DFT results

According to r²SCAN+rVV10, Ho-doped tetragonal (P42/nmc) HfO2 with Ho on 18.8% of cation sites and compensating vacancies on 4.69% of O sites (zero stress, one Hf26Ho6O61 special quasirandom structure (SQS)) (remark: the tetragonal cell is distorted, and is tetragonal only on average; nearer to cubic than to tetragonal) has a density (ρ) of 10.217 g/cm³ and an effective polar phonon frequency ω_eff of 245 cm⁻¹. According to DD-r²SCAN, Ga on Si's site next to Mg on Si's site in alpha-quartz SiO2 in P3221 (in its lowest form at each charge) (remark: the supercell may bias an open shell's anisotropy; not checked against measurements) has a lowest eigenvalue of the elastic dipole tensor in charge state 0 (positive for lattice expansion) of -8.0 eV, a middle principal value of the elastic dipole tensor Pij at q = 0 (positive = expands the crystal) of 3.3 eV and a largest principal value of the elastic dipole tensor in charge state 0 (positive for lattice expansion) of 9.9 eV. At the DFT (r2SCAN) level, an O atom (bonded to 3 In and 1 Zn; 2.93 Å from the defect) at interstitial H (charge -1; as H on metal; nearest metals Zn at 1.7 Å, In at 1.9 Å, In at 2.7 Å, In at 3.3 Å and Ga at 3.3 Å) in In-Ga-Zn oxide (amorphous, 5:1:3 metal atomic ratio) (remark: such values missed their lab check; a learned potential made the glass; usually not the lowest form at this charge) shows a ¹⁷O quadrupolar coupling constant C_Q of 2.05 MHz and a quadrupole asymmetry parameter η of 0.62. According to B3LYP-D4/C-PCM with 12 explicit outer waters, Sc(NH2O)(H2O)5²⁺ (aq) (pentagonal bipyramidal, singlet, ligand bound by 1 O on N and 1 amine N; ligand, in any protonation state: hydroxylamine) has a mean bond length from Sc to the ligand's O on N of 2.020 Å, a dav(Sc–N_amine) of 2.206 Å, a mean Sc–O(aqua) distance of 2.200 Å, a no. of H-bonds donated to outer H₂O of 10 and a hydrogen-bond number NHB (donor: outer waters, acceptor: solute) of 3. According to DFT (r2SCAN), interstitial Ar diffusion in Al3Ni2 in P-3m1 (at the highest saddle for diffusion in three dimensions, Ar next to 4 Al and 3 Ni, host Ni/Al displaced off the lattice sites) (remark: rough, from a coarse k-mesh) has an Ω_rel of 22.1 Å³. According to DFT (r2SCAN), an O atom (bonded to 1 Ga and 2 Zn; 2.58 Å from the defect) at interstitial H (charge -1; as H on metal; nearest metals Ga at 1.6 Å, Ga at 2.7 Å, Zn at 3.0 Å, Zn at 3.0 Å and Ga at 3.1 Å) in gallium zinc oxide (amorphous, 2 Ga per 1 Zn) (remark: not checked against measurements; a learned potential made the glass; usually not the lowest form at this charge; without the cell's charged background, about 0.2 eV higher per unit of positive charge; with the core hole its sign may differ) has an initial-state ΔBE(O 1s) vs. the O mean in the defect-free film of -0.55 eV and a change in the atom's initial-state O 1s binding energy on introducing the defect of -0.32 eV. At the ωB97M-V/SMD//B3LYP-D4 level, the aqueous cleavage of the Si-O bond of Si(OSiH3)2F-OSiH3 (a cluster model of SiO2) by H2SO4 (3 further explicit waters, etchant at 1 mol/L, its parts already together, associative path) (remark: this method missed its lab check) shows a ΔG(separated reactants → Si-O cleavage TS3) at 25 °C of 73.2 kJ/mol. According to r²SCAN+rVV10, initially bare amorphous Al2O3, after replacing 5.4 O per nm² by 2 Br each (1.11 nm² cell) (remark: a rebuilt layer, which a real surface needn't reach; one patch of a glass that a learned potential made; the slab may be too thin) has a mean net atomic charge (Bader) of added Br with 1 Al neighbors of -0.79 e and a mean Br-Al bond length for added bromine bonded to 1 Al of 2.251 Å. At the DFT (PBEsol) level, wurtzite GaN co-doped with Li (4.17% of cation sites) and Si (8.33% of cation sites) (σ = 0, Ga42Si4Li2N48 SQS (one configuration), lowest path found for P reversal of 48 f.u., no constraint on the path) (remark: not checked against measurements) shows a barrier height for polarization switching of 103.1 meV per formula unit. According to r²SCAN+rVV10, non-polar orthorhombic (Pbcn) HfO2 with Pr on 6.25% of the cation sites and compensating vacancies on 1.56% of the O sites (stress-free, one quasi-random Hf30Pr2O63 cell) (remark: not checked against measurements) has a minimum pseudocubic lattice parameter of 4.971 Å, a bpc (apc ≤ bpc ≤ cpc) of 5.208 Å and a largest pseudocubic lattice parameter of 5.644 Å. At the rev-vdW-DF2//r²SCAN+rVV10 level, the reaction InCH3(g) + H* → InH(CH3)* (insertion in a surface bond) at a surface N atom on H-precovered InN(000-1) (H on 3 of every 4 surface atoms, 1.30 nm² slab cell) (remark: not checked against measurements) shows an Ea from the adsorbed state of 1.59 eV, a ΔETS with reactants at infinite separation as reference of 0.35 eV and a reverse activation energy of 0.90 eV. According to DFT-LDA, the Ruddlesden-Popper phase Ba4Hf3O10 ((001) film biaxially strained by 0%, I4/mmm structure, indexed on the parent RP cell with a ≤ b, single domain, clamped at constant strain, 0 K) (remark: not checked against measurements; its symmetry isn't settled) has a mean static relative permittivity of 35.9, an out-of-plane static dielectric constant of 25.6, an a-axis static dielectric constant of 41.0, a static dielectric constant along b of 41.0 and a c-axis static dielectric constant of 25.6. According to r²SCAN on r²SCAN+rVV10 geometries, S-doped 2H-MoTe2 (P63/mmc) with 2.08% of Te sites substituted (5.4×10²⁰ cm⁻³) (ordered uncharged dopants in a bulk layered crystal, r2SCAN+rVV10-optimized lattice of the undoped material, spin-orbit effects ignored) (remark: not checked against measurements) has a change in VBM energy due to doping, with the host atom cores as reference of 0.020 eV, an unfolded spectral weight of the valence band maximum of 98 %, a S character of the VBM of 1.0 %, a CBM shift upon doping, with host-core alignment of 0.011 eV, an unfolded spectral weight of the conduction band minimum of 96 % and a S contribution to the conduction band minimum of 0.4 %. At the LAK ΔSCF on r²SCAN geometries level, an O atom (neighbours Ga at 1.87 Å (which has 4 O), Ga at 1.88 Å (4 O), Ga at 1.91 Å (4 O)) in gallium zinc oxide (amorphous, 1 Ga per 2 Zn) (undefected host, quenched structure no. 3) (remark: not checked against measurements; a learned potential made the glass) shows an O 1s binding energy relative to the average for oxygen in the defect-free film of 1.08 eV. At the RPBE level, a single Hf adatom at a close-packed step of fcc Co(100) (remark: the adatom is metastable, as it's lower once it enters or rearranges the surface) shows an E_step − E_terrace (adatom at the lower step edge) of -0.552 eV. At the DFT (r2SCAN) level, a Ga atom (bonded to 4 O; 3.97 Å from the defect) at an O vacancy (charge +2; the missing O was bonded to 4 Zn; nearest metals Zn at 2.4 Å, Zn at 2.8 Å, Zn at 3.0 Å, Zn at 3.1 Å and Ga at 3.6 Å) in amorphous In-Ga-Zn oxide (In:Ga:Zn = 1:3:6) (remark: such values missed their lab check; a learned potential made the glass; includes a lasting rearrangement of the glass; the sign means little, as η is near 1) shows a ⁷¹Ga quadrupole coupling constant (C_Q) of 9.0 MHz and a quadrupole asymmetry parameter η of 0.97. According to HSE06 ΔSCF on r²SCAN+rVV10 geometries, a Cl atom (in Cl4Hf; bonded to Hf; accepting an H bond from N; one of 3 alike) of reacted HfCl4 (turned into Cl4FHf (with F from the slab, on F and Ga)) on GaN(10-10), with one F on each top Ga and one H on each top N (adsorption density 1.01 nm⁻²) (remark: not checked against measurements; other products may be lower) has a Cl 2p3/2 binding energy shift relative to Cl bonded to Hf in gas-phase HfCl4 of -1.84 eV. At the LAK on r²SCAN geometries level, a Zn atom (bonded to 3 O; to 4 O without the defect; 1.42 Å from the defect) at an O vacancy (charge 0; the missing O was bonded to 1 In and 2 Zn; nearest metals Zn at 1.4 Å, Zn at 1.7 Å, In at 1.9 Å, Zn at 3.4 Å and Zn at 3.5 Å) in indium zinc oxide (amorphous, 1 In per 1 Zn) (remark: such values missed their lab check; a learned potential made the glass; the sign means little, as η is near 1) shows a C_Q (e²qQ/h) of ⁶⁷Zn of -15.8 MHz. According to r²SCAN+rVV10, perovskite-structured NaTaO3 (film orientation: (001), biaxial strain: +2%, SG: P1, axes: pseudocubic, a ≤ b) (remark: this method missed its lab check; the cell is polar, so this may be a frozen ferroelectric's response; its force constants are noisier than usual; r2SCAN+rVV10 missed a lab check of how strain shifts anatase's soft mode; the soft mode is very sensitive to the pseudopotentials) has a soft-mode frequency along the a axis of 76 cm⁻¹, a polar soft-mode frequency ωSM along b of 40 cm⁻¹, a soft TO mode frequency for E ∥ c of 130 cm⁻¹, a soft-mode dielectric strength normalised to the sum over all polar phonons (E ∥ a) of 0.44, a ratio of the soft-mode dielectric strength to the ionic permittivity along b of 0.73 and a soft-mode fraction of the ionic dielectric constant along c of 0.40. According to r²SCAN+rVV10, layered hexagonal (held flat) Al0.75Sc0.25N with P on 4.17% of the anion sites (zero stress, one Al36Sc12P2N46 special quasirandom structure (SQS)) has an effective coordination number (ECN) of Al of 4.3, a mean bond distance of Al to its bonded neighbours of 1.964 Å, an effective coordination number (ECN) of Sc of 4.7, a mean bond distance of Sc to its bonded neighbours of 2.121 Å, an effective coordination number (ECN) of N of 4.4 and a mean bond distance of N to its bonded neighbours of 1.992 Å. At the PBE0-D3(BJ)/SMD//B3LYP-D4 with no outer waters and a literature proton hydration energy level, the aqueous equilibrium [Ce(C6H6O7)(H2O)6]⁺ ⇌ [Ce(C6H5O7)(H2O)6] + H⁺ (ligand, in any protonation state: citrate) (remark: the same calculation in ωB97M-V/SMD missed its lab check; the method's mean absolute error on like measurements is 4.1 log units) shows a pK_a at 25 °C of 5.1. According to DFT (r2SCAN), Rh interstitial in a-Nb2O5 (charge state q = 0, arithmetic mean over cells) (remark: a learned potential made the glass) has a Bader charge of Rh at the transition state of migration of 0.48 e, a total magnetisation at the diffusion saddle point of 1 μB, a Rh nearest-neighbor distance at the top of the migration barrier of 2.08 Å and an E_strain of the glass (transition state of migration) of 0.90 eV. At the DFT (r2SCAN) level, an O vacancy with added N near the interface of amorphous Al2O3 on amorphous InGaZnO4 (2.0 Å into the amorphous Al2O3 from interface 2) (remark: one site in one model; a metastable level in HSE06; the glass itself may hold the carrier; the same calculation in HSE06 missed its lab check) shows a defect level (+2/+1) above EV of a-InGaZnO4 of 0.44 eV. At the DFT (PBEsol) level, wurtzite AlN with Mg and Zr substituting for 25% and 25% of all cations, respectively, and successively filling neighboring (0001) planes (Al24Mg12Zr12N48 cell relaxed to zero stress, P reversal in 48 f.u., lowest-energy path obtained with no constraints imposed) (remark: not checked against measurements; its saddle is one of uniform reversal) shows a barrier height for polarization switching of 35.9 meV per formula unit. At the DFT (r2SCAN) level, an H atom (neighbours In at 1.82 Å (which has 3 O); nearest O at 2.70 and 2.77 Å) at an O vacancy with one H 2.5 Å away (charge -1; as H on metal; the missing O was bonded to 4 In; the metals nearest to the vacant site are In at 1.9 Å, In at 2.0 Å, In at 2.5 Å, In at 2.7 Å and Ga at 3.6 Å) in InGaZnO4 (amorphous, low density, 5.53 g/cm³) (remark: such values missed their lab check, which had only other elements; a learned potential made the glass; metals trap two of the electrons, and in HSE06 such forms are almost never as stable as charge +1; includes a lasting rearrangement of the glass) shows a ²H C_Q of 0.045 MHz and a quadrupole asymmetry parameter η of 0.07. At the PBEsol ΔSCF on r²SCAN geometries level, a vacancy of Se in zinc-blende ZnSe in F-43m (charge 0, atom: Zn with 3 Se at 2.38 Å, 3.0 Å from the defect) (remark: such values missed their lab check, which had only other elements) shows a Zn 2p binding energy shift with respect to the pristine bulk of 0.50 eV. According to PBEsol on HSE06 geometries, the (Sr_Hf + H_i) complex in m-HfO2 (charge 0, spin 1/2, about C1 symmetry, nucleus: Hf with 7 O at 2.04 to 2.23 Å, 3.06 Å from the atom with the most spin) (remark: this charge is never the stable one; the isotropic part lacks core polarization) has an A_iso(¹⁷⁷Hf) of -6.82 MHz and a ¹⁷⁷Hf anisotropic hyperfine parameter b (A∥ = a + 2b) of -0.26 MHz. According to DFT (r2SCAN), Pd dopant on the Si lattice site at the Shockley partial with 90° between its line and Burgers vector in Si in Fd-3m (Burgers vector 1/6⟨112⟩, line along ⟨110⟩, glide plane (111), core structure: glide set, with the double-period reconstruction, one defect per 15.4 Å of line) has a nearest-neighbor distance of Pd at the dislocation core, charge state 0 of 2.33 Å, a Löwdin atomic charge of Pd at the dislocation core (defect charge state 0) of 0.38 e, a distance of the lowest-energy site from the dislocation core centre, charge state 0 of 0.8 Å and an excess Voronoi volume, in the undecorated dislocation core, of the lowest-energy site for defect charge 0 of 0.8 %. According to r²SCAN+rVV10//rev-vdW-DF2, the reaction 5 Ti(CH3)2Cp2(g) + 13 Si2H6(g) → Ti5Si3(s) + 10 cyclo[CH(SiH3)CHCHCHCH](g) + 5 C2H4(g) + 3 H2(g) + 13 SiH4(g) (remark: this method missed its lab check, putting depositions too far uphill) has a ΔE_elec of reaction of 8.22 eV, a reaction free energy ΔG(T = 200 °C, pi = 1 bar for each gas) of -1.08 eV, a reaction free energy ΔG(T = 300 °C, pi = 1 bar for each gas) of -2.75 eV and a reaction free energy ΔG(T = 400 °C, pi = 1 bar for each gas) of -4.38 eV. At the RPBE on rescaled r²SCAN geometries level, an extra O atom in amorphous Ni55W45 (in one cell, at the highest saddle of the easiest endless path, with nearby atoms Ni 1.85, W 2.04, W 2.05, W 2.07, Ni 2.14, W 2.49 Å away, without zero-point energy) (remark: not checked against measurements; the glass itself settled at a site, which makes this unsure; a most stable site has a host atom moved to another place, and a lower one may have been missed; for H in metallic glasses such barriers are mostly above the measured ones; a learned potential made the glass) shows a diffusion activation energy of 1.67 eV. At the r²SCAN on HSE06 geometries level, Mo_C in diamond (C) (charge 0, spin 1, about Td symmetry, nucleus: Mo with 12 C at 1.86 to 2.59 Å, part of the defect and with the most spin) shows a ∫(ρ↑ − ρ↓) dV over the atom's Voronoi cell of 1.435 electrons. According to rev-vdW-DF2, SiH3 on Mo(321) with 6.3 preadsorbed Br atoms per nm² (cell cross-section 1.11 nm^2) (remark: this method missed its lab check on clean surfaces; the layer rearranges into a higher form than its reference, and a lower one may exist) has a reaction energy of formation from gaseous SiH4 and gaseous H2 of -1.60 eV and a weakening of adsorption relative to the clean surface (positive if weaker) of 0.83 eV.